Simulation summary

(10-12)-oriented Ni6GeP2 surface (P-62c, no. 190), without spin polarization
functional: r2SCAN meta-GGA
WF: 4.7 eV

LaRuIrSi2 (I-4m2), (001) surface
functional: DFT (PBEsol)
WF: 2.1 eV

(211)-oriented NiPtAl2 surface (Fm-3m, no. 225), without spin polarization
functional: r2SCAN meta-GGA
WF: 4.6 eV

(0001)-oriented Ti3C2Bi surface (P63/mmc, no. 194)
functional: r2SCAN+rVV10
WF: 4.8 eV

(103)-oriented Pd2RhTe3 surface (Pnma, no. 62)
functional: r2SCAN meta-GGA
WF: 4.8 eV

(001)-oriented Cs2BaAu4 surface (Immm, no. 71)
functional: r2SCAN meta-GGA
WF: 1.5 eV

(0001)-oriented Ti3Sn2C2 surface (R-3m, no. 166)
functional: r2SCAN meta-GGA
WF: 5.0 eV

Yb3IrC4 (C2/m), (111) surface
functional: r2SCAN+rVV10
WF: 3.2 eV

(210)-oriented Nb5WOs2 surface (P-4m2, no. 115)
functional: r2SCAN meta-GGA
WF: 4.2 eV

MgAg6Al2 (Immm), (013) surface
functional: r2SCAN meta-GGA
WF: 4.5 eV

VMnP (Pnma), (013) surface
functional: r2SCAN+rVV10
WF: 4.2 eV

(100)-oriented Mn2Co3Ge surface (Cmmm, no. 65)
functional: r2SCAN meta-GGA
WF: 4.4 eV

RhZr2Te6 (P-3m1), (0001) surface
functional: r2SCAN meta-GGA
WF: 4.9 eV

(11-3)-oriented DyPt3Si2 surface (C2/m, no. 12)
functional: r2SCAN meta-GGA
WF: 4.5 eV

(101)-oriented Fe2Rh3Pd surface (P4/mmm, no. 123)
functional: r2SCAN meta-GGA
WF: 4.4 eV

Hf2Zr4AgHg (Pmmm), (201) surface
functional: r2SCAN+rVV10
WF: 3.9 eV

(110)-oriented La3Tm2Ru2 surface (C2/c, no. 15)
functional: r2SCAN meta-GGA
WF: 2.6 eV

(10-10)-oriented distrontium germanide surface (P-62m, no. 189)
functional: r2SCAN meta-GGA
WF: 2.1 eV

(101)-oriented LaOs2B2 surface (Fddd, no. 70)
functional: r2SCAN+rVV10
WF: 3.9 eV

CaTbPd2P2 (P63/mmc), (0001) surface
functional: r2SCAN meta-GGA
WF: 1.6 eV

(0001)-oriented KTa3S6 surface (P-62m, no. 189)
functional: r2SCAN meta-GGA
WF: 2.3 eV

CsHf2Te3Se (P21/m), (001) surface
functional: r2SCAN+rVV10
WF: 1.0 eV

(101)-oriented Pb2IrO6 surface (P42/mnm, no. 136)
functional: r2SCAN meta-GGA
WF: 4.6 eV

Co3ZnB2 (P6/mmm), (11-21) surface, no spin
functional: r2SCAN meta-GGA
WF: 5.1 eV

(021)-oriented Sr3Cu2Ge3 surface (Cmcm, no. 63)
functional: r2SCAN meta-GGA
WF: 2.5 eV

(103)-oriented AcCuBi2 surface (I4/mmm, no. 139)
functional: r2SCAN+rVV10
WF: 4.1 eV

(100)-oriented Ra2Zr6N9 surface (P-1, no. 2)
functional: r2SCAN meta-GGA
WF: 2.6 eV

(112)-oriented VGa2Al surface (I-4m2, no. 119)
functional: r2SCAN+rVV10
WF: 4.4 eV

Ac2Pd6Si (P-3m1), (01-12) surface
functional: r2SCAN meta-GGA
WF: 3.3 eV

(210)-oriented OsPt3Si2 surface (P-4m2, no. 115)
functional: r2SCAN meta-GGA
WF: 5.1 eV

Ru2PdPt (P2/m), (001) surface
functional: r2SCAN meta-GGA
WF: 5.1 eV

Ni2RhGe3 (Cmmm), (021) surface, no spin
functional: r2SCAN meta-GGA
WF: 4.9 eV